Calculated properties

Compound	Case	Method	Remark	Areal density of contacts from the film's N to the electrode's Mo [per nm²]	Shortest length of contacts from the film's N to the electrode's Mo [Å]	Mean length of contacts from the film's N to the electrode's Mo [Å]	Areal density of contacts from the film's Al to the electrode's Mo [per nm²]	Shortest length of contacts from the film's Al to the electrode's Mo [Å]	Mean length of contacts from the film's Al to the electrode's Mo [Å]
a shorted capacitor of wurtzite Al0.67Sc0.33N (0001) between Mo(110) electrodes	8 cation planes thick, ordered alloy with zigzag chains of the rarer cation, bcc Mo strained to fit the film, abrupt single-domain model, with 1/3 N added for each outermost cation at its top interface, polarized away from the top interface, at the interface that the polarization points away from	r2SCAN+rVV10	not checked against measurements; an electrode reconstructed	38.6	1.96	2.19	14.5	2.65	2.95